Simulation summary

anatase TiO2 (I41/amd, no. 141), Gd-for-Ti substitution (Gd_Ti) by DD-RSH-CAM (remark: a further charge may be stable; this method missed its lab check) -> max. stable charge state q 2 e, lowest thermodynamically stable charge state -1 e
ordered Mg0.125Zn0.875Se (F-43m, no. 216), Hf-for-Mg substitution (Hf_Mg), alloy with an ordered atomic arrangement by DD-RSH-CAM -> max. stable charge state q 2 e, lowest thermodynamically stable charge state 0.00 e
WO3 (P21/c, no. 14), Rh-for-W substitution (Rh_W) by DD-RSH-CAM (remark: a further charge may be stable) -> max. stable charge state q 2 e, lowest thermodynamically stable charge state -3 e
ordered GeSe0.25S0.75 (P-1, no. 2), Sc-for-Ge substitution (Sc_Ge), chemically ordered alloy, 2i site, 3 S neighbors, mean bond length 2.44 Å by DD-RSH-CAM (remark: a further charge may be stable; this method missed its lab check) -> max. stable charge state q 1 e, lowest thermodynamically stable charge state 0.00 e
sapphire (Al2O3), Er-for-Al substitution (Er_Al) by DD-RSH-CAM (remark: a further charge may be stable) -> max. stable charge state q 1 e
cubic ZnS, C-for-Zn substitution (C_Zn) by DD-RSH-CAM (remark: a further charge may be stable) -> max. stable charge state q 2 e
cubic CdTe, H interstitial defect (H_i) by HSE -> max. stable charge state q 1 e, lowest thermodynamically stable charge state -1 e
2H-MoSe2, Bi-for-Se substitution (Bi_Se) by HSE (remark: not checked against measurements) -> max. stable charge state q 0.00 e, lowest thermodynamically stable charge state -1 e